Within r²SCAN+U+rVV10, TiOI (Pmmn) (gap: HSE06, wavelength: 589, thickness: 500) is found to have a calculated Kane energy of the transition across the least direct gap of 0.00 eV. Na3Mn2O5 (P-1) (gap: HSE06, wavelength: 589, thickness: 500) was studied in r²SCAN+U, where its calculated Kane energy of the transition across the least direct gap equals 0.03 eV. Rb2PbMgBr6 (C2/m) (gap: HSE06, wavelength: 589, thickness: 500) was studied in r2SCAN, where its calculated Kane energy of the transition across the least direct gap equals 1.70 eV. Within r2SCAN, rhombohedral AlGaGe2Te2 (R3m) (gap: HSE06, wavelength: 808, thickness: 500) is found to have a calculated Kane energy of the transition across the least direct gap of 0.71 eV. Within r2SCAN, cubic WLi2O4 (Fd-3m) (gap: HSE06, wavelength: 589, thickness: 500) is found to have a calculated Kane energy of the transition across the least direct gap of 1.93 eV. cubic IrLiRb2F6 (Fm-3m) (gap: HSE06, wavelength: 589, thickness: 500) was studied in r2SCAN, where its calculated Kane energy of the transition across the least direct gap equals 0.00 eV. Within r²SCAN+rVV10, vacancy-ordered double perovskite PtCs2Br6 (gap: HSE06, wavelength: 589, thickness: 500) is found to have a calculated Kane energy of the transition across the least direct gap of 0.00 eV. orthorhombic CdSeO3 (Pnma) (gap: HSE06, wavelength: 589, thickness: 500) was studied in r2SCAN, where its calculated Kane energy of the transition across the least direct gap equals 0.04 eV.